Simulation summary

Crystal	Case	Method	Total IAO charge on the outer water molecules [e]
aqueous [Fe(C2H4NO2)(H2O)4]²⁺	octahedral, sextet, ligand bound by 1 O on N and 1 carbonyl O, protonated at amide N; ligand, in any protonation state: acetohydroxamate	ωB97M-V/SMD//B3LYP-D4 with 12 explicit outer waters	0.54